{"formula": "alpha-vanadium pentoxide", "case": "substitutional P impurity at the O site (2-fold site), 1 in 20", "xc": "PBEsol", "net spin moment of the cell [μB]": 3, "largest spin moment on one atom [μB]": 0.597}
{"formula": "tetragonal Al₄P₂AsSb", "sg": "No. 82", "case": "substitutional Si impurity at the P site (site 1 of 2), 1 in 8", "xc": "DD-RSH-CAM", "remark": "doubtful", "net spin moment of the cell [μB]": 1}
{"formula": "hexagonal RaIn₂P₂", "sg": "No. 194", "case": "neutral P self-interstitial, 30-atom cell", "xc": "r2SCAN", "net spin moment of the cell [μB]": 1, "largest spin moment on one atom [μB]": 0.232}
{"formula": "monoclinic Al₅As₃Se₃", "sg": "No. 6", "case": "neutral Al vacancy (next to 4 As), 33-atom cell", "xc": "r²SCAN+rVV10", "remark": "doubtful: the moment doesn't fit the electron count, so bands are partly filled on this k-mesh", "net spin moment of the cell [μB]": 2.673, "largest spin moment on one atom [μB]": 0.279}